Compound	Space group	Method	Hole mass (harmonic mean over directions) [m_e]
Be4SSe4Zn	I-4m2, no. 119	r2SCAN	0.446
Mg2Cd3ZnTe6	P-4m2	r2SCAN	0.323